Computed values

Crystal  Space group  System  Functional  Remark  Result
α-quartz SiO$_{2}$(10$\bar{1}$0) with 7.6 vicinal silanols per nm²  -  etch step (*O)Si(OH)3 + H2O(g) → *OH + Si(OH)4(g) (H2O breaking the last Si-O back bond, with a neighbouring group of the surface as the proton's relay; once the site has reacted with 2 H2O), cell area 1.31 nm²  HSE06-D3(BJ)//r2SCAN+rVV10 with a ωB97M-V cluster correction  not checked against measurements  adsorption energy before reaction (negative if bound) -0.76 eV; reaction energy (from the separated reactants to the separated products) 0.88 eV; reaction energy (from the separated reactants to the adsorbed products, before desorption) -0.25 eV; desorption energy of the gaseous product 1.13 eV
4H-SiC  -  pair made of Sc incorporated on the Si sublattice and B incorporated on the C sublattice (Sc$_{Si}$–B$_{C}$), 4H polytype, charge -1, spin 1/2, on the hexagonal site of C and the quasi-cubic site of Si, about Cs symmetry, nucleus: B with 3 Si at 1.90 to 1.91 Å and 1 Sc at 2.15 Å, part of the defect and with the most spin  PBEsol on HSE06 geometries  -  isotropic ¹¹B hyperfine coupling a 34.4 MHz; axial ¹¹B hyperfine coupling b (A∥ = a + 2b) 32.6 MHz; quadrupole coupling eQVzz/h of ¹¹B 1.92 MHz; net spin on the atom (in its Voronoi cell) 0.491 electrons
amorphous 2:1:3 indium-gallium-zinc oxide  -  Zn atom (bonded to 4 O; 3.55 Å from the defect) at an O vacancy (charge +2; the missing O was bonded to 2 Ga and 2 Zn; nearest metals Ga at 1.9 Å, Zn at 2.4 Å, Ga at 2.4 Å, Zn at 2.5 Å and Zn at 3.6 Å)  LAK on r2SCAN geometries  such values missed their lab check; a learned potential made the glass; includes a lasting rearrangement of the glass; the sign means little, as η is near 1  quadrupole coupling C_Q of ⁶⁷Zn 23.8 MHz
the gas-phase dissociative ionization e⁻ + TiCl3(Me-amd) → TiCl3 + Me-amd⁺ (rearranged) + 2 e⁻  -  Me-amd: N,N'-dimethylacetamidinato  B2GP-PLYP-D3(BJ)//ωB97X-D3(BJ)  not checked against measurements  thermochemical threshold energy at 0 K 12.02 eV
Al(acac)Cl$_{2}$ on the Al-terminated Ni$_{2}$Al$_{3}$(10$\bar{1}$1) surface  -  acac: acetylacetonate  rev-vdW-DF2  this method missed its lab check on binding energies  harmonic free energy of adsorption at 10 Pa (200 °C) -1.34 eV; harmonic free energy of adsorption at 10 Pa (300 °C) -1.03 eV; harmonic free energy of adsorption at 10 Pa (400 °C) -0.71 eV
HCHO* → CH$_{2}$* + O* on Ru(0001) with 0.6 p-cymene molecules per nm² preadsorbed  -  1.59 nm² cell, cymene: p-cymene  harmonic transition-state theory on optB88-vdW//rev-vdW-DF2  the same calculation in rev-vdW-DF2 missed its lab check on clean surfaces' barriers  log10 of the forward rate constant in s⁻¹ (200 °C) 4.2; log10 of the forward rate constant in s⁻¹ (300 °C) 5.8; log10 of the forward rate constant in s⁻¹ (400 °C) 7.0; log10 of the backward rate constant in s⁻¹ (300 °C, per site at unit coverages) -4.1
Ga-Zn-O in the amorphous phase (Ga:Zn at. ratio 1:2)  -  O atom (of those within 4 Å) whose 1s level changes most at interstitial H (charge -1)  HSE06 on r2SCAN geometries  such values missed their lab check; a learned potential made the glass; some sites include a lasting rearrangement of the glass; most sites probably have a lower form  size of the quadrupole coupling C_Q of ¹⁷O (mean over the 6 sites where it's bonded to 1 Ga and 3 Zn) 3.02 MHz; size of the quadrupole coupling C_Q of ¹⁷O (mean over the 5 sites where it's bonded to 4 Zn) 2.82 MHz
tungsten sulfide WS$_{2}$  -  S primary knock-on atom (PKA), 2H stacking, 3 W nearest neighbours, 0 K, 168-atom cell with r2SCAN+rVV10 lattice parameters, initial velocity roughly 3° from [11$\bar{2}$0], at 47° to a bond, line of flight passing 0.2 Å from the S atom 3.2 Å ahead, individual trajectory for a 24.8 eV recoil  RPBE on r2SCAN geometries  not checked against measurements  energy stored in the relaxed damage 6.34 eV
Si-Si bond cleavage by aqueous OH⁻ in the Si(OSiH$_{3}$)(SiH$_{3}$)$_{2}$-SiH$_{3}$ cluster model of silicon beneath its native oxide  -  3 additional explicit H₂O, etchant at 1 mol L⁻¹, associative reaction path  ωB97M-V/SMD//B3LYP-D4  this method missed its lab check  gas-phase electronic part of the Gibbs energy barrier at 25 °C -90.2 kJ/mol; continuum solvation part of the Gibbs energy barrier at 25 °C 56.7 kJ/mol; zero-point part of the Gibbs energy barrier at 25 °C 5.2 kJ/mol; thermal enthalpy part of the Gibbs energy barrier at 25 °C -3.5 kJ/mol; entropic (-TΔS) part of the Gibbs energy barrier at 25 °C 62.3 kJ/mol
Zn-Sn co-doped wurtzite GaN with 8.33% Zn and 8.33% Sn on the cation sites  -  stress-free, single Ga$_{40}$Zn$_{4}$Sn$_{4}$N$_{48}$ special quasirandom structure, collective polarization reversal through the hexagonal-BN-like intermediate  DFT-LDA  the same calculation in r2SCAN+rVV10 missed its lab check; real films switch at far lower fields  intrinsic coercive field from the path's steepest slope (forward) 35.1 MV/cm; intrinsic coercive field from the path's steepest slope (backward) 34.6 MV/cm
molybdenum deposition on the (111) face of molybdenum via thermal ALD half-cycles of Mo(N(CH$_{3}$)$_{2}$)4 and SiH$_{4}$  -  doses: 10 Pa for 2 s then 100 Pa for 10 s, with 5 s purges  a mean-field microkinetic model on rev-vdW-DF2 (worse than guessing on published processes)  this model missed its lab check; the model has no sink for the precursor's carbon, so any that stays limits growth; saturation is unsure, as dense layers rebuild the surface; no growth of Mo, with solid C favoured; that may be false, as this functional puts deposition too far uphill  net Mo growth per cycle (100 °C) 0.00 atoms/nm²
Ge dangling bond backed by two O and one Ge near the GeO$_{2}$/Ge(001) interface (model 2)  -  1.1 Å into the amorphous GeO2 from interface 1, total charge 0, reaction: Ge• + HCl → Ge-Cl + H  LC-ωPBE  one path at one site in one model; the released atom ends up bonded, not free; may include a change elsewhere in the stack; the start is hardly a minimum; not checked against measurements  forward barrier 0.10 eV
initially clean Cu(110) with 2.8 N atoms added per nm²  -  recoil ejection of N from the surface, outward normal impulse on the nitrogen atom, bound to the surface via 4 copper neighbors and recessed 0.02 Å from the highest atom, 0.72 nm² simulation cell at 0 K  r2SCAN+rVV10 on r2SCAN geometries  the same calculation in r2SCAN missed its lab check on differences between elements' cohesive energies  frozen-atom removal energy (to take neutral N far away with every atom frozen) 4.84 eV
amorphous In-Ga oxide (In:Ga = 2:1)  -  O atom (bonded to 3 In and 1 Ga; 3.79 Å from the defect) at interstitial H (charge -1; as a hydroxyl; nearest metals In at 2.5 Å, In at 2.7 Å, In at 2.7 Å, In at 2.7 Å and In at 2.8 Å)  DFT (r2SCAN)  not checked against measurements; a learned potential made the glass; metals trap two of the electrons, and in HSE06 such forms are almost never as stable as charge +1; includes a lasting rearrangement of the glass; without the cell's charged background, about 0.2 eV higher per unit of positive charge; with the core hole its sign may differ  initial-state O 1s binding-energy shift (relative to its element's mean in the defect-free film) 0.36 eV; initial-state O 1s binding-energy shift (relative to the same atom without the defect) 0.34 eV
tetragonal (P42/nmc) ZrO2 with N on 1.56% of the anion sites and H on 1.56% of the anion sites  -  stress-free, Zr32O62NH cell  r2SCAN+rVV10  this method missed its lab check  energy relative to the polar Pca21 phase 25.1 meV per formula unit
α-Al$_{2}$O$_{3}$  No. 167  pair made of Zr incorporated on the Al sublattice and Mg incorporated on the Al sublattice (Zr$_{Al}$–Mg$_{Al}$), charge +1, spin 1/2, about C1 symmetry, nucleus: Zr with 6 O at 1.98 to 2.18 Å, part of the defect, 4.33 Å from the atom with the most spin  hybrid DFT (HSE06)  -  quadrupole coupling eQVzz/h of ⁹¹Zr -36.6 MHz; field-gradient asymmetry η 0.10; net spin on the atom (in its Voronoi cell) 0.000 electrons
aqueous cleavage of the Si-O bond of Si(OH)3-OH by water (helped by H2PO4⁻)  -  3 additional explicit H₂O, etchant at 1 mol L⁻¹, associative reaction path  PBE0-D3(BJ)/SMD//B3LYP-D4  this method missed its lab check  Gibbs energy barrier at 25 °C (largest rise from the reactants or any minimum reached first) 62.7 kJ/mol; log10 of the Eyring rate per bond in s⁻¹ (25 °C, 1 mol/L of etchant) 1.8
ordered Ga$_{0.5}$Al$_{0.5}$Sb  No. 115  In incorporated on the Al sublattice (In$_{Al}$), ordered alloy  r2SCAN+rVV10 with HSE06 band edges  -  only stable charge 0.00 e
clean C54-TiSi$_{2}$(001) slab  -  surface Si atom (bonded to 2 Si and 4 Ti, and to O of the adsorbate; 0.1 Å below the adsorbate-free surface's top heavy atom) beside reacted SO2 (split into 2 × O (on Si and Ti) and S (on Si and Ti)), surface coverage 0.64 nm⁻²  r2SCAN+rVV10  the thin slab distorts; the surface is metastable, as it has a lower form; other products may be lower  shortest bond length Si-Si 2.42 Å; longest bond length Si-Si 2.51 Å; shortest bond length Si-Ti 2.57 Å; longest bond length Si-Ti 3.11 Å; bond length Si-O (to the adsorbate) 1.78 Å
monoclinic Ga$_{2}$O$_{3}$  -  pair made of Zn incorporated on the Ga sublattice and Li incorporated on the Ga sublattice (Zn$_{Ga}$–Li$_{Ga}$), most stable configuration of each charge state  DFT (r2SCAN)  the pair may not be bound; not checked against measurements  relaxation volume (charge -2, Fermi level at the valence band top) 5.8 Å³; relaxation volume (charge -2, Fermi level at the conduction band bottom) -8.6 Å³
bare tetragonal SrTiO3(001), TiO2-ended  -  ordered monolayer of C6H6O (R-OH → RO* + H*, R = phenyl, H* on a surface anion), molecules packed at 2.2 per nm², 2 to a cell  rev-vdW-DF2  this kind of calculation missed its lab check; such changes were mostly too negative  change in work function on coating (the step in the vacuum level, with no band bending) 0.10 eV
Sr-Ge co-doped wurtzite GaN with 8.33% Sr and 8.33% Ge on the cation sites  -  fully relaxed, one Ga$_{40}$Sr$_{4}$Ge$_{4}$N$_{48}$ SQS, lowest unconstrained polarization switching pathway found for 48 f.u.  DFT (r2SCAN)  not checked against measurements  switching barrier 84.0 meV per formula unit
hydroxylated ($\bar{1}$11) face of monoclinic-phase ZrO$_{2}$ bearing 4.5 bridging OH groups per square nanometer  -  surface Zr atom (bonded to 7 O, and to O of the adsorbate; 1.7 Å below the adsorbate-free surface's top heavy atom) beside intact adsorbed Si(OEt)4, surface coverage 0.75 nm⁻²  r2SCAN ΔSCF on r2SCAN+rVV10 geometries  its lab check passed, but had no case like this; its calibration, in a metal, may not carry over; a bond of the surface opens; less sure for a transition metal in a compound  core-level Zr 3d5/2 binding energy (from the vacuum level of the adsorbate-free surface, calibrated to one measured line) 186.40 eV
niobium nitride NbN  No. 187  Rh diffusion via vacancies, N sublattice, paired with V_N, rich limits at the elemental references or the onset of spontaneous vacancy formation, other compounds not considered  DFT (r2SCAN)  this method missed its lab check; an upper bound; diffusion in real samples may be far faster  activation energy of diffusion with equilibrium vacancies (Nb-rich) 4.63 eV; activation energy of diffusion with equilibrium vacancies (N-rich) 7.28 eV
amorphous 4:2:3 indium-gallium-zinc oxide  -  O atom (bonded to 4 In; 2.38 Å from the defect) at an O vacancy holding one H (charge -1; as H on metal; the missing O was bonded to 3 In and 1 Zn; nearest metals In at 2.0 Å, In at 2.0 Å, Zn at 2.3 Å, In at 2.7 Å and Zn at 3.2 Å)  LAK on r2SCAN geometries  such values missed their lab check; a learned potential made the glass; it may ionize in a larger cell; metals trap two of the electrons, and in HSE06 such forms are almost never as stable as charge +1  quadrupole coupling C_Q of ¹⁷O -4.24 MHz
In-Zn-O in the amorphous phase (In:Zn at. ratio 2:1)  -  O atom (bonded to 2 In and 2 Zn; 3.18 Å from the defect) at an O vacancy holding two H (charge +2; as one H on metal and a hydroxyl; the missing O was bonded to 2 In and 2 Zn; nearest metals Zn at 2.2 Å, In at 2.2 Å, Zn at 2.3 Å, In at 2.6 Å and In at 2.9 Å)  DFT (r2SCAN)  not checked against measurements; a learned potential made the glass; includes a lasting rearrangement of the glass; without the cell's charged background, about 0.2 eV higher per unit of positive charge; with the core hole its sign may differ  initial-state O 1s binding-energy shift (relative to its element's mean in the defect-free film) -0.09 eV; initial-state O 1s binding-energy shift (relative to the same atom without the defect) -0.01 eV
zinc telluride ZnTe  -  pair made of interstitial H and Al incorporated on the Zn sublattice (H$_{i}$–Al$_{Zn}$), most stable configuration of each charge state  DD-r2SCAN  not checked against measurements  relaxation volume (charge 0) 4.7 Å³; slope of the formation energy with tensile biaxial strain in the (001) plane (charge 0) -13 meV/%; slope of the formation energy with tensile strain under uniaxial stress along [110] (charge 0, minimum over orientations) -12 meV/%; slope of the formation energy with tensile strain under uniaxial stress along [110] (charge 0, maximum over orientations) -1 meV/%
amorphous 3:2:1 indium-gallium-zinc oxide  -  O atom (bonded to 1 In and 2 Ga; 2.68 Å from the defect) at interstitial H (charge +1; as a hydroxyl; nearest metals Ga at 2.4 Å, Zn at 2.5 Å, Ga at 2.8 Å, Zn at 2.9 Å and Ga at 3.1 Å)  DFT (r2SCAN)  not checked against measurements; a learned potential made the glass; without the cell's charged background, about 0.2 eV higher per unit of positive charge; with the core hole its sign may differ  initial-state O 1s binding-energy shift (relative to its element's mean in the defect-free film) 0.07 eV; initial-state O 1s binding-energy shift (relative to the same atom without the defect) 0.01 eV
low-density non-crystalline InGaZnO$_{4}$ (mass density 5.24 g/cm³)  -  Zn atom (bonded to 4 O; 3.40 Å from the defect) at interstitial H (charge +1; as a hydroxyl; nearest metals Ga at 2.4 Å, In at 2.6 Å, Zn at 2.7 Å, Ga at 2.9 Å and Zn at 3.4 Å)  LAK on r2SCAN geometries  such values missed their lab check; a learned potential made the glass  quadrupole coupling C_Q of ⁶⁷Zn 19.7 MHz
wurtzite ZnO  P63mc  Mo on Zn's site, charge +3, spin 1/2, about Cs symmetry, nucleus: O with 3 Zn at 1.95 to 1.98 Å and 1 Mo at 2.16 Å, 2.16 Å from the atom with the most spin  PBEsol on HSE06 geometries  the sign means little, as η is near 1  quadrupole coupling eQVzz/h of ¹⁷O 0.22 MHz
Ga vacancy plus 3 H near the interface of Al$_{2}$O$_{3}$ on GaN(0001)  -  Ga-face GaN(0001)/Al$_{2}$O$_{3}$, interface no. 1, 0.8 Å on the GaN side  HISS  one site in one model; shallow levels aren't counted; the defect moves or rebonds away from this site; includes a wider rearrangement of the stack; its depth differs with its charge  stable charge with the Fermi level at the VBM of GaN 6 e; stable charge with the Fermi level at the CBM of GaN 0.00 e
bilayer of BiTeI (Te-Bi-I from the bottom) on BiTeI (I-Bi-Te from the bottom) in AcB BaC stacking  -  atomic planes listed from the bottom, A/B/C for anions and a/b/c for cations  rev-vdW-DF2  not checked against measurements; sensitive to the choice of valence shells  energy relative to AcB CbA stacking 98.90 meV per unit cell; interlayer spacing between the facing atomic planes 3.965 Å